Computed values

trigonal In4NPAs2 (space group P3m1, #156) ((10-10) in-plane biaxial strain of -1.5%) was studied in HSE06, where its mean atomic volume equals 24 Å³/atom.
Within r2SCAN, cubic In4As3N (space group Pm-3m, #221) is found to have a theoretical density of 7.002 g cm⁻³, a mean nearest-neighbor separation of 2.745 angstrom, a lattice parameter along the a axis of 5.491 angstrom, a mean bond length at the N site for 6-fold coordination of 2.745 angstrom and a mean bond length at the As site for 6-fold coordination of 2.745 angstrom.
Within r2SCAN, Cd4SSe3 (space group R3m) (+2% biaxial strain in the (0001) plane, other dimensions held) is found to have a lowest q = 0 optical phonon frequency ν_opt (minus sign if imaginary) of 29.83 cm-1.
Within MS-B86bl, rhombohedral Hg7Se6Te (space group R3m, #160) (at 1 GPa) is found to have a theoretical bandgap energy of 0.0 eV.